First-principles data

crystal & space group & case & theory & remark & result \\
\hline
Sc3Ir2Ni & P4/mmm & (101) surface, 12.0 Å film & PET-OMat-S (machine-learned potential) & - & γ_surf 1.85 J/m^2 \\
Cs2SrMgBi2 & P-4m2 & neutral Cs vacancy, 24-atom cell, from the pure elements & WC & doubtful: it includes the strain energy of another functional's geometry & defect formation energy 2.53 eV \\
Mo3Al8 & C2/m & Pb substituting for Al (site 4 of 4), 1 in 24 & SOGGA11 & doubtful: it includes the strain energy of another functional's geometry & substitution energy E_sub 2.75 eV \\
ZrTi₂MoN₂ & P2/m, No. 10 & neutral H in an interstitial position, 24-site supercell & r²SCAN & - & maximum host-atom displacement 0.030 angstrom \\
SrCaNF(112̄0) surface & R3m, No. 160 & film 10.8 angstroms in thickness & PBEsol & - & γ_surf 1.04 J/m^2 \\
Ba₅Mg₄Ga & - & (110) film, t_film ≈ 9 Å, surface ∥ parent {110}_cubic, outermost Ga → Sn & HSE06 & - & calculated E_g 0.00 eV \\
Hf₃Se & Cmcm, No. 63 & Sn incorporated on the Hf sublattice (15-fold site), 1 in every 18 substituted & r²SCAN & doubtful & unit cell dimension c 8.813 angstrom \\
Mg₂YAs₂ & P3̄m1, No. 164 & - & PET-MAD-S 1.6 (machine-learned potential) & - & volume per atom 22.4 Å³/atom \\
ordered Ga₀.₈₇₅Al₀.₁₂₅Te₀.₅Se₀.₅ & P3m1, No. 156 & neutral Ga vacancy (site 3 of 7), 48-site supercell & r2SCAN+D3(BJ) & - & mean outward NN displacement Δr around the defect -0.327 angstrom; maximum host-atom displacement 1.381 angstrom \\
Pb5STe4 & R-3m & (11-20) surface, 6.7 Å film & HSE06 & - & electron affinity χ 4.17 eV \\
ScRu2Ga2 & P4/mbm & Sn substituting for Ga, 1 in 12 & r2SCAN+D3(BJ)-ATM & - & DOS near E_F (about ±0.4 eV) 0.399 states/eV per atom \\
ScGa₂CrO₆ & R3, No. 146 & - & r²SCAN & doubtful & directionally averaged hole effective mass (harmonic mean) 3.462 m_0 \\
W₄Mo₅(110) surface & I4/mmm, No. 139 & film 20.0 angstroms in thickness & vdW-DF-C09 & doubtful: it includes the strain energy of another functional's geometry & γ_surf 3.60 J/m^2 \\
Sc₃FeIn₃Ge₂ & P31m, No. 157 & neutral In-on-Sc antisite defect, 27-site supercell & LDA & - & DOS near E_F (about ±0.4 eV) 0.544 states/eV per atom \\
BaScIrO6 & P312 & (11-20) surface, 8.0 Å film & r2SCAN+rVV10 & - & vacuum work function 6.10 eV \\
Pt₂Ni₂Cu₅Al(100) surface & C2, No. 5 & film 4.2 angstroms in thickness & PBEsol & - & γ_surf 1.76 J/m^2 \\